Simulation summary

Crystal, Symmetry, Case, Functional, Remark, Result
C16H24F4CuN2, No. 5, -, r2SCAN+D3(BJ), -, magnetic moment per atom 0.02 μB per atom
LiCd2GaSe4, No. 121, -, MACE-MPA-0+D3(BJ) (machine-learned potential), -, elastic stiffness c44 22.92 GPa; Poisson's ratio νH in the Hill approximation 0.343; vL (polycrystal) 3.545 km/s; aggregate shear-wave velocity VS 1.732 km/s; ΘD (elastic) 196.0 K
NiPd3, No. 65, -, PET-OMat-S (machine-learned potential), -, volume 14.3 Å³ per atom
ordered Ta0.2Nb0.8Ru, No. 10, at p = 7.5 GPa, DFT (r2SCAN), -, largest Ta–ligand distance in the first coordination shell 2.641 Å; relative change in volume ΔV/V0 -2.791 %
B5AlN4P2, No. 146, "+1% equibiaxial strain in (0001), other strain components zero", rSCAN, -, "mh* (harmonic average over directions) 0.843 m_0; strain energy per atom 3.655 meV atom⁻¹; average in-plane normal stress (+ tensile, − compressive) 6.796 GPa"
NaCrHfTe4, No. 8, (110)-layered antiferromagnetic order, DFT (r2SCAN), -, magnetic moment per atom 0.00 μB per atom
CGa4Cl6O, R3m, -, r2SCAN+D3(BJ), -, ΔHf -0.95 eV atom⁻¹
MnFe, No. 164, -, MEAM (force field), -, volume 12.0 Å³ per atom
Fe2Al2Si, No. 164, -, DFT (r2SCAN), -, elastic stiffness c33 327.7 GPa; elastic stiffness c44 89.91 GPa; Poisson's ratio νH in the Hill approximation 0.297; vL (polycrystal) 7.517 km/s; aggregate shear-wave velocity VS 4.040 km/s; ΘD (elastic) 572.3 K
Fr4AgBr3, No. 65, -, PET-MAD-S 1.6+D3(BJ) (machine-learned potential), doubtful: it relaxed to a cell whose proportions differ from the given one's by over 8%, volume 48.3 Å³ per atom
Zn8S5Se2Te, P3m1, "+1.5% biaxial strain in the (0001) plane, other dimensions held", hybrid DFT (HSE06), -, calculated band-gap energy 1.20 eV
BaSrLaFeO6, No. 216, -, SCAN0, not the ground state, largest local spin magnetic moment μ_spin 3.020 Bohr magnetons